First-principles data

Task: estimate the HSE06 + spin-orbit coupling result for free carriers (electrons) in cubic cesium hexafluorogermanate (space group Fm$\bar{3}$m).
Answer: peak thermoelectric power factor per relaxation time at room temperature 3.1 ×10¹⁰ W/(m K² s), peak thermoelectric power factor per relaxation time at 600 K 8.6 ×10¹⁰ W/(m K² s) and peak thermoelectric power factor per relaxation time at 900 K 15 ×10¹⁰ W/(m K² s)

Q: What does HSE06 + spin-orbit coupling give for electrons in Ba2AlTaO6 (space group Fm-3m)?
A: The peak thermoelectric power factor per relaxation time at room temperature is 13 ×10¹⁰ W/(m K² s), the peak thermoelectric power factor per relaxation time at 600 K is 40 ×10¹⁰ W/(m K² s) and the peak thermoelectric power factor per relaxation time at 900 K is 63 ×10¹⁰ W/(m K² s).

Task: estimate the HSE06 result for hole carriers in tetragonal SmCuP$_2$ (space group I4/mmm).
Answer: peak thermoelectric power factor per relaxation time at room temperature 0.0094 ×10¹⁰ W/(m K² s)

Q: What does r2SCAN + spin-orbit coupling give for hole carriers in trigonal SrGeWO$_6$ (space group P312) (remark: The holes are so heavy that they may hop rather than move in bands, which the calculation assumes)?
A: The peak thermoelectric power factor per relaxation time at room temperature is 20 ×10¹⁰ W/(m K² s), the peak thermoelectric power factor per relaxation time at 600 K is 25 ×10¹⁰ W/(m K² s) and the peak thermoelectric power factor per relaxation time at 900 K is 26 ×10¹⁰ W/(m K² s).

Task: estimate the r2SCAN + spin-orbit coupling result for free carriers (electrons) in monoclinic Ag$_2$B$_2$Se$_3$S (space group C2).
Answer: peak thermoelectric power factor per relaxation time at room temperature 9.5 ×10¹⁰ W/(m K² s), peak thermoelectric power factor per relaxation time at 600 K 31 ×10¹⁰ W/(m K² s) and peak thermoelectric power factor per relaxation time at 900 K 53 ×10¹⁰ W/(m K² s)

Task: estimate the r2SCAN + spin-orbit coupling result for free carriers (electrons) in orthorhombic ScInSe$_3$ (space group Cmc2$_1$) (remark: The undoped crystal's own electrons and holes change the coefficient by 10 μV/K or more up to 10¹⁸ per cm³ at 900 K, and the second set's often at heavier doping and lower temperature too. Those values hang on the gap, and on giving electrons and holes the same relaxation time. r2SCAN usually makes a gap too narrow. HSE06 gives these bands a gap of 1.29 eV).
Answer: peak thermoelectric power factor per relaxation time at room temperature 13 ×10¹⁰ W/(m K² s), peak thermoelectric power factor per relaxation time at 600 K 26 ×10¹⁰ W/(m K² s) and peak thermoelectric power factor per relaxation time at 900 K 38 ×10¹⁰ W/(m K² s)

Task: estimate the r2SCAN + spin-orbit coupling result for free carriers (electrons) in orthorhombic calcium tantalum oxynitride (space group Pmc2$_1$).
Answer: maximum S²σ/τ at room temperature for abs(S) ≥ 100 μV/K 12 ×10¹⁰ W/(m K² s)

Q: What does HSE06 + spin-orbit coupling give for hole carriers in monoclinic SrYAuTe$_3$ (space group P2$_1$/m)?
A: The peak thermoelectric power factor per relaxation time at room temperature is 3.6 ×10¹⁰ W/(m K² s), the peak thermoelectric power factor per relaxation time at 600 K is 9.9 ×10¹⁰ W/(m K² s) and the peak thermoelectric power factor per relaxation time at 900 K is 16 ×10¹⁰ W/(m K² s).

Task: estimate the HSE06 + spin-orbit coupling result for hole carriers in orthorhombic zirconium oxyphosphate (space group Cmce).
Answer: peak thermoelectric power factor per relaxation time at room temperature 9.4 ×10¹⁰ W/(m K² s), peak thermoelectric power factor per relaxation time at 600 K 18 ×10¹⁰ W/(m K² s) and peak thermoelectric power factor per relaxation time at 900 K 21 ×10¹⁰ W/(m K² s)

Task: estimate the HSE06 + spin-orbit coupling result for holes in SrCeO3 (space group Pnma).
Answer: peak thermoelectric power factor per relaxation time at room temperature 14 ×10¹⁰ W/(m K² s), peak thermoelectric power factor per relaxation time at 600 K 25 ×10¹⁰ W/(m K² s) and peak thermoelectric power factor per relaxation time at 900 K 28 ×10¹⁰ W/(m K² s)

Q: What does HSE06 + spin-orbit coupling give for electrons in Ca2NI (space group P63/mmc)?
A: The peak thermoelectric power factor per relaxation time at room temperature is 14 ×10¹⁰ W/(m K² s), the peak thermoelectric power factor per relaxation time at 600 K is 35 ×10¹⁰ W/(m K² s) and the peak thermoelectric power factor per relaxation time at 900 K is 57 ×10¹⁰ W/(m K² s).

Q: What does HSE06 + spin-orbit coupling give for hole carriers in monoclinic ZnAl$_2$Se$_2$S$_2$ (space group C2)?
A: The peak thermoelectric power factor per relaxation time at room temperature is 23 ×10¹⁰ W/(m K² s), the peak thermoelectric power factor per relaxation time at 600 K is 42 ×10¹⁰ W/(m K² s) and the peak thermoelectric power factor per relaxation time at 900 K is 52 ×10¹⁰ W/(m K² s).

Task: estimate the r2SCAN + spin-orbit coupling result for free carriers (electrons) in monoclinic SrAg$_2$SnSe$_2$S$_2$ (space group C2) (remark: The undoped crystal's own electrons and holes change the coefficient by 10 μV/K or more up to 10¹⁸ per cm³ at 600 K and up to 10¹⁹ at 900 K, and the second set's often at heavier doping and lower temperature too. Those values hang on the gap, and on giving electrons and holes the same relaxation time. r2SCAN usually makes a gap too narrow. HSE06 gives these bands a gap of 0.83 eV).
Answer: maximum S²σ/τ at room temperature for abs(S) ≥ 100 μV/K 2.3 ×10¹⁰ W/(m K² s), maximum S²σ/τ at 600 K for abs(S) ≥ 100 μV/K 6.1 ×10¹⁰ W/(m K² s) and maximum S²σ/τ at 900 K for abs(S) ≥ 100 μV/K 12 ×10¹⁰ W/(m K² s)

Task: estimate the r2SCAN + spin-orbit coupling result for electrons in CsDyS2 (space group R-3m).
Answer: peak thermoelectric power factor per relaxation time at room temperature 11 ×10¹⁰ W/(m K² s), peak thermoelectric power factor per relaxation time at 600 K 31 ×10¹⁰ W/(m K² s) and peak thermoelectric power factor per relaxation time at 900 K 55 ×10¹⁰ W/(m K² s)

Q: What does r2SCAN + spin-orbit coupling give for hole carriers in triclinic MgAl$_2$Te$_3$Se (space group P1)?
A: The maximum S²σ/τ at room temperature for abs(S) ≥ 100 μV/K is 14 ×10¹⁰ W/(m K² s).

Q: What does r2SCAN + spin-orbit coupling give for free carriers (electrons) in monoclinic zirconium tritelluride (space group P2$_1$/m) (remark: The undoped crystal's own electrons and holes change the coefficient by 10 μV/K or more up to 10²¹ per cm³ at 300 K, up to 10²¹ at 600 K and up to 10²¹ at 900 K, and the second set's often at heavier doping and lower temperature too. Those values hang on the overlap, and on giving electrons and holes the same relaxation time. r2SCAN can close a real gap. HSE06 gives these bands no gap)?
A: The peak thermoelectric power factor per relaxation time at room temperature is 8.2 ×10¹⁰ W/(m K² s), the peak thermoelectric power factor per relaxation time at 600 K is 27 ×10¹⁰ W/(m K² s) and the peak thermoelectric power factor per relaxation time at 900 K is 46 ×10¹⁰ W/(m K² s).

Q: What does r2SCAN + spin-orbit coupling give for free carriers (electrons) in monoclinic BaAg$_2$GeSe$_2$S$_2$ (space group C2) (remark: The undoped crystal's own electrons and holes change the coefficient by 10 μV/K or more up to 10¹⁸ per cm³ at 900 K, and the second set's often at heavier doping and lower temperature too. Those values hang on the gap, and on giving electrons and holes the same relaxation time. r2SCAN usually makes a gap too narrow. HSE06 gives these bands a gap of 1.29 eV)?
A: The maximum S²σ/τ at 600 K for abs(S) ≥ 100 μV/K is 14 ×10¹⁰ W/(m K² s).

Task: estimate the HSE06 + spin-orbit coupling result for hole carriers in orthorhombic Rb$_2$CuVS$_4$ (space group Fddd).
Answer: peak thermoelectric power factor per relaxation time at room temperature 19 ×10¹⁰ W/(m K² s), peak thermoelectric power factor per relaxation time at 600 K 36 ×10¹⁰ W/(m K² s) and peak thermoelectric power factor per relaxation time at 900 K 49 ×10¹⁰ W/(m K² s)

Task: estimate the r2SCAN + spin-orbit coupling result for hole carriers in monoclinic Sr$_2$NbN$_3$ (space group C2/c).
Answer: peak thermoelectric power factor per relaxation time at room temperature 10 ×10¹⁰ W/(m K² s), peak thermoelectric power factor per relaxation time at 600 K 16 ×10¹⁰ W/(m K² s) and peak thermoelectric power factor per relaxation time at 900 K 19 ×10¹⁰ W/(m K² s)

Q: What does HSE06 + spin-orbit coupling give for holes in Ag2BeSiS4 (space group I-4)?
A: The peak thermoelectric power factor per relaxation time at room temperature is 26 ×10¹⁰ W/(m K² s), the peak thermoelectric power factor per relaxation time at 600 K is 51 ×10¹⁰ W/(m K² s) and the peak thermoelectric power factor per relaxation time at 900 K is 61 ×10¹⁰ W/(m K² s).

Task: estimate the r2SCAN + spin-orbit coupling result for hole carriers in rhombohedral ordered SrTe$_{0.5}$S$_{0.5}$ (space group R$\bar{3}$m).
Answer: maximum S²σ/τ at 900 K for abs(S) ≥ 100 μV/K 18 ×10¹⁰ W/(m K² s)

Q: What does r2SCAN + spin-orbit coupling give for free carriers (electrons) in monoclinic IrAsP (space group P2$_1$/c) (remark: The undoped crystal's own electrons and holes change the coefficient by 10 μV/K or more up to 10¹⁸ per cm³ at 900 K, and the second set's often at heavier doping and lower temperature too. Those values hang on the gap, and on giving electrons and holes the same relaxation time. r2SCAN usually makes a gap too narrow. HSE06 gives these bands a gap of 1.30 eV)?
A: The maximum S²σ/τ at room temperature for abs(S) ≥ 100 μV/K is 4.2 ×10¹⁰ W/(m K² s).

Q: What does HSE06 + spin-orbit coupling give for hole carriers in borcarite (Ca$_4$Mg[B$_4$O$_6$(OH)$_6$](CO$_3$)$_2$) (remark: The holes are so heavy that they may hop rather than move in bands, which the calculation assumes)?
A: The peak thermoelectric power factor per relaxation time at room temperature is 5.6 ×10¹⁰ W/(m K² s), the peak thermoelectric power factor per relaxation time at 600 K is 8.5 ×10¹⁰ W/(m K² s) and the peak thermoelectric power factor per relaxation time at 900 K is 10 ×10¹⁰ W/(m K² s).

Task: estimate the r2SCAN + spin-orbit coupling result for hole carriers in orthorhombic Ca$_2$CdAs$_2$ (space group Cmc2$_1$).
Answer: peak thermoelectric power factor per relaxation time at room temperature 5.0 ×10¹⁰ W/(m K² s), peak thermoelectric power factor per relaxation time at 600 K 17 ×10¹⁰ W/(m K² s) and peak thermoelectric power factor per relaxation time at 900 K 31 ×10¹⁰ W/(m K² s)